DFT results

[r²SCAN+rVV10] Mo₄Se₃Te₅ in P3m1, No. 156 (remark: doubtful: it includes the strain energy of another functional's geometry): formation energy = -0.44 eV/atom
[PBEsol] gallium aluminum nitride (GaAlN₂) in R-3m, No. 166, at 3 GPa: volume = 8.7 Å³/atom
[AM05] scandium bismuth aluminum oxide (ScBi₂AlO₆) in R3, No. 146, +2% biaxial strain in the (0001) plane: electron effective mass = 0.54 m_e
[PBE+D3(BJ)] ZrSnS₃Se in P3m1, No. 156, +1.5% uniaxial strain along [1-100], other dimensions held (remark: doubtful): electron effective mass = 0.46 m_e
[PBE] tantalum vanadium oxide (TaVO₅) in Pmn2₁, No. 31: formation energy = -2.57 eV/atom
[PBE] barium strontium zirconium oxide (BaSrZr₂O₆) in Fm-3m, No. 225: calculated band gap = 3.25 eV
[mBJ] Mg2HfZrO6 in P4/mmm: electron effective mass = 0.41 m_e
[PBEsol] rhombohedral barium metatitanate: formation energy = -3.22 eV/atom [experiment: BaTiO3 (P4mm): formation enthalpy = -3.4405 eV/atom (298 K)]
[SevenNet-0 (machine-learned potential)] BC₂P in P222₁, No. 17, -1.2% uniaxial strain along [100] (remark: doubtful: it relaxed to a cell whose proportions differ from the given one's by over 8%): energy relative to the unstrained cell = 0.948 meV/atom, uniaxial stress, positive in tension = -3.098 GPa
[PBEsol] lanthanum titanium aluminum oxide (La₃Ti₂AlO₉) in P-3m1, No. 164, +4.5% shear strain between [0001] and [11-20]: magnetic moment = 0.04 μB/atom
[r²SCAN] Ge2Si in Imma: lattice constant a = 3.952 Å, lattice constant b = 3.954 Å, lattice constant c = 16.75 Å, density = 4.400 g/cm³, mean distance to the nearest neighbour = 2.408 Å, shortest distance from Ge to its first shell of neighbours = 2.409 Å
[SevenNet-l3i5+D3(BJ) (machine-learned potential)] KNbSe3 in R3m: formation energy = -0.77 eV/atom